Calculated properties

Formula	Symmetry	Case	Theory	Remark	Result	experimental value
tetragonal BaAg$_{2}$SiS$_{4}$	I$\bar{4}$2m, No. 121	-	HSE06 with spin-orbit coupling where it matters, over all directions	-	electron effective mass 0.27 m_e	-
orthorhombic ErNiGa$_{4}$	Cmcm, No. 63	-	r2SCAN meta-GGA	-	density 8.46 g/cm³; energy above competing phases 7 meV/atom; states at Fermi level 0.29 per eV per atom	-
Sc4ZnAl3	R-3m	-	r2SCAN meta-GGA	-	density 3.56 g/cm³; energy above competing phases 0 meV/atom; cohesive energy 4.01 eV/atom; states at Fermi level 0.43 per eV per atom	-
double perovskite Ba$_{2}$NiMoO$_{6}$	Fm$\bar{3}$m, No. 225	temperature: 300	HSE06 hybrid DFT	without scattering by spins	lattice thermal conductivity in its best direction at 300 K by the Boltzmann equation in HSE06 5.78 W/(m K); mean lattice thermal conductivity with one isotope of each element at 300 K by the Boltzmann equation in HSE06 5.85 W/(m K); lattice thermal conductivity along a at 300 K by the Boltzmann equation in HSE06 5.78 W/(m K); lattice thermal conductivity along b at 300 K by the Boltzmann equation in HSE06 5.78 W/(m K); lattice thermal conductivity along c at 300 K by the Boltzmann equation in HSE06 5.78 W/(m K)	-
rhombohedral PbSnO$_{3}$	R$\bar{3}$, No. 148	-	HSE06+D3	-	highest vibration at Γ, without the longitudinal shift, in HSE06 589 cm⁻¹; share of the strongest infrared line in the strength of all, in HSE06 44 %; strength of the strongest infrared line in HSE06 1744 km/mol per formula unit; strength per volume of all the infrared lines in HSE06 45.84 km/mol per Å³; frequency of the strongest infrared line in HSE06 437 cm⁻¹	-
monoclinic VSi$_{2}$O$_{6}$	C2/c, No. 15	-	r2SCAN+U	-	density 3.30 g/cm³; energy above competing phases 64 meV/atom	-
Cu2ZnSiSe4	Pmn21	-	HSE06 hybrid DFT	-	calculated least direct gap 1.68 eV; density 5.17 g/cm³; energy above competing phases -15 meV/atom	smallest direct gap 2.35 eV (wurtz-stannite, 300 K), density 5.25 g/cm³
tetragonal KIn$_{4}$	I4/mmm, No. 139	-	r2SCAN+rVV10	-	volume 29.3 Å³/atom	-
orthorhombic MgVO$_{3}$	Cmcm, No. 63	-	r2SCAN meta-GGA	-	free path beyond which half of the heat is carried at 300 K by the Boltzmann equation in r2SCAN 61.9 nm; share of the heat-carrying phonons' scattering that is by four-phonon collisions at 300 K by the Boltzmann equation in r2SCAN 22.0 %	-
orthorhombic Ti$_{10}$Ga$_{3}$Sb$_{3}$	Fmm2, No. 42	-	isotropic Eliashberg theory in PBEsol	-	superconducting temperature by isotropic Eliashberg theory 0.1 K	-
orthorhombic ScHfSi$_{2}$	Amm2, No. 38	-	r2SCAN meta-GGA	-	lowest plasma frequency of any direction 2.73 eV; highest plasma frequency of any direction 4.59 eV; plasma frequency along a 4.59 eV; plasma frequency along b 2.73 eV; plasma frequency along c 2.94 eV; root-mean-square Fermi velocity 4.74 10⁵ m/s	-
hexagonal TiMoN$_{2}$	P$\bar{6}$m2, No. 187	spin-unpolarized	r2SCANh	-	formation energy -1.07 eV/atom	-